{"compound": "Mg3Ga3Si2TaO14", "space_group": "P321", "method": "DFT-LDA", "remark": "doubtful", "hole effective mass (harmonic mean over directions) [m_0]": 5.804}
{"compound": "Ga3N2As", "space_group": "P3m1", "system": "+2% biaxial strain in the (10-10) plane", "method": "DFT (PBEsol)", "N(E) within ~0.4 eV of EF [states/eV per atom]": 0.174, "mean in-plane normal stress in the tension-positive convention [GPa]": 4.124}
{"compound": "Nb5Mo", "space_group": "P4/mmm", "method": "r2SCAN meta-GGA", "softest optical mode frequency at q = 0 (negative if unstable) [cm^-1]": 49.10}
{"compound": "Sn2Pb9Si", "space_group": "P3m1", "method": "r2SCAN meta-GGA", "elastic constant C33 [GPa]": 57.88, "elastic constant C44 [GPa]": 12.34, "Poisson's ratio from the Hill-averaged bulk and shear moduli": 0.326, "longitudinal sound speed in the polycrystalline material [km s⁻¹]": 2.581, "polycrystalline shear wave velocity [km s⁻¹]": 1.311, "θD^el [K]": 129.2}
{"compound": "AlNbO4 (aluminum niobate)", "space_group": "Cmmm", "method": "DFT-LDA", "mean atomic volume [Å3/atom]": 10.1}
{"compound": "BaCoCu2O4", "space_group": "P4/mmm", "method": "CHGNet 0.3.0 (machine-learned potential)", "elastic constant C44 [GPa]": 13.81, "Poisson's ratio from the Hill-averaged bulk and shear moduli": 0.330, "longitudinal sound speed in the polycrystalline material [km s⁻¹]": 4.240, "polycrystalline shear wave velocity [km s⁻¹]": 2.136, "θD^el [K]": 287.7}
{"compound": "Ta5V", "space_group": "P4/mmm", "method": "DFT (PBEsol)", "mean atomic volume [Å3/atom]": 16.9}
{"compound": "CdHg5S4Se2", "space_group": "P1", "method": "PET-OMat-S+D3(BJ) (machine-learned potential)", "E_f [eV per atom]": -0.26}
{"compound": "Mg3Zr2TiN6", "space_group": "C2/m", "method": "optB88-vdW", "E_f [eV per atom]": -1.83}
{"compound": "Fe2NiZnC", "space_group": "P4/mmm", "method": "r2SCAN meta-GGA", "calculated density [g/cm3]": 7.560, "average nearest-neighbor distance [Å]": 2.052, "average distance between Fe and its 2 nearest neighbours [Å]": 1.895, "average distance between Ni and its 2 nearest neighbours [Å]": 1.894}
{"compound": "Y4Se3SCl4", "space_group": "Fmm2", "method": "HSE06+D3", "highest zone-center phonon frequency of the computed cell [cm^-1]": 278.3, "E_mix (ref. YSCl and YSeCl, both Pmmn) [meV per atom]": 3.616}
{"compound": "Sr2CuO3 (distrontium cuprate)", "space_group": "Immm", "system": "+1.2% biaxial strain in the (001) plane", "method": "r2SCAN meta-GGA", "remark": "without LO-TO splitting", "highest-frequency Γ mode without LO–TO splitting [cm^-1]": 500}
{"compound": "Cs2PtF4Cl2", "space_group": "I4/mmm", "system": "+1% uniaxial strain along [001]", "method": "r2SCAN meta-GGA", "strain energy [meV per atom]": 0.119, "uniaxial stress (tension positive) [GPa]": 0.166}
{"compound": "SrMg2AsP", "space_group": "P3m1", "system": "3 + 3 superlattice", "method": "GLLB-SC", "calculated band gap Eg [eV]": 2.67}
{"compound": "MgPt6Zn", "space_group": "Fm-3m", "method": "SG4", "mean atomic volume [Å3/atom]": 14.7}
{"compound": "Au2BrI", "space_group": "P-421m", "system": "+0.5% uniaxial strain along [110]", "method": "HSE06+D3(BJ)", "remark": "doubtful: it relaxed to a cell whose proportions differ from the given one's by over 8%", "calculated band gap Eg [eV]": 2.67}
{"compound": "ZrNb3", "space_group": "Fm-3m", "method": "DFT (PBEsol)", "mean atomic volume [Å3/atom]": 18.4}
{"compound": "CaPdAgGa", "space_group": "R3m", "method": "r2SCAN meta-GGA", "intrinsic resistivity at 300 K [μΩ·cm]": 17.9}
{"compound": "In6PAs5", "space_group": "C222", "method": "r2SCAN meta-GGA", "remark": "doubtful: the gap is so narrow that the bands may be inverted", "hole effective mass (harmonic mean over directions) [m_0]": 0.047}
{"compound": "Au2CuZn", "space_group": "P4/mmm", "method": "DFT (PBEsol)", "mean atomic volume [Å3/atom]": 14.7}
{"compound": "ZnSiO3 (zinc metasilicate)", "space_group": "R3c", "measured": "ZnSiO3 (phase not stated): formation enthalpy = -2.555 eV/atom (298 K)", "method": "r2SCAN+D3(BJ)-ATM", "E_f [eV per atom]": -2.30}
{"compound": "ZrTa3Ge2", "space_group": "I4mm", "method": "r2SCAN meta-GGA", "N(E) within ~0.2 eV of EF [states/eV per atom]": 0.316, "polarization-averaged intraband plasma energy [eV]": 3.662, "intraband plasma frequency ωp (E ∥ ab) [eV]": 4.211, "Drude ħω_p (c-axis component) [eV]": 2.184, "product of resistivity and electron mean free path, averaged over directions [10⁻¹⁶ Ω m²]": 21.54, "bulk resistivity × MFP, basal plane [10⁻¹⁶ Ω m²]": 17.20}
{"compound": "ScInAl2N4", "space_group": "Cm", "method": "DFT (PBEsol)", "electron band mass [m_0]": 0.60}
{"compound": "HfZr5N6", "space_group": "P4/mmm", "method": "HSE06 hybrid DFT", "N(E) within ~0.4 eV of EF [states/eV per atom]": 0.274}
{"compound": "TaMnIrAl", "space_group": "F-43m", "method": "optPBE-vdW", "softest optical mode frequency at q = 0 (negative if unstable) [cm^-1]": 162.3}
{"compound": "SrAl2S4 (strontium thioaluminate)", "space_group": "I422", "method": "PET-MAD-S 1.6 (machine-learned potential)", "shear modulus (VRH average) [GPa]": 25.78, "Hill Young's modulus EH [GPa]": 63.81, "elastic constant C11 [GPa]": 62.05, "elastic constant C12 [GPa]": 24.76, "elastic constant C13 [GPa]": 18.88, "elastic constant C33 [GPa]": 129.6}
{"compound": "Cd2Be2SSe3", "space_group": "P3m1", "method": "rMS-RPBEl", "E_f [eV per atom]": -0.59}
{"compound": "SrCaPt3Zn", "space_group": "R3m", "system": "at 10 GPa", "method": "WC", "mean atomic volume [Å3/atom]": 17.5}
{"compound": "FrNa2AsTe4", "space_group": "I-42m", "method": "TASK", "electron band mass [m_0]": 0.73}
{"compound": "AuNiSn", "space_group": "P4/nmm", "method": "DFT (PBEsol)", "intrinsic resistivity at 300 K [μΩ·cm]": 15.3}
{"compound": "zinc-blende cadmium selenide", "space_group": "F-43m", "system": "+3% uniaxial strain along [110], other dimensions held", "measured": "unstrained CdSe (zincblende, F-43m): zone-centre TO phonon = 169 cm⁻¹ (300 K)", "method": "PBE0", "remark": "without LO-TO splitting", "highest-frequency Γ mode without LO–TO splitting [cm^-1]": 156}
{"compound": "WC-type NbN", "space_group": "P-6m2", "system": "-3% uniaxial strain along [11-20], other dimensions held", "measured": "unstrained NbN (δ, cubic, Fm-3m): band gap = 0 eV (a metal, no gap)", "method": "r2SCAN meta-GGA", "calculated band gap Eg [eV]": 0.00}